Simulation summary

r2SCAN shifted to the HSE06 gap predicts that aluminium oxide (#14) has a n_b(589 nm) of 1.69, a RI at 589 nm (vibration direction 50° from a) of 1.69 and a refractive index (589 nm, 34° from c) of 1.70. Measurements on Al2O3 (corundum, R-3c) find a refractive index of 1.77 (single crystal, at 589 nm, in the basal plane, synthetic).

r2SCAN+rVV10 shifted to the HSE06 gap predicts that trigonal indium sulphide has a RI at 589 nm (polarization ⊥ c) of 2.93 and a refractive index for 589 nm light polarised parallel to the c-axis of 2.95. When In2S3 (γ, P-3m1) is measured, the refractive index is 3.06 (300 K, As-doped).

r2SCAN+rVV10 shifted to the HSE06 gap gives ordered Cs1.5K0.5AgH3 (#164) a RI at 589 nm (polarization ⊥ c) of 1.88 and a refractive index for 589 nm light polarised parallel to the c-axis of 1.85.

r2SCAN+rVV10 shifted to the HSE06 gap predicts that PbScInCl6 (#149) has a RI at 589 nm (polarization ⊥ c) of 2.02 and a refractive index for 589 nm light polarised parallel to the c-axis of 1.96.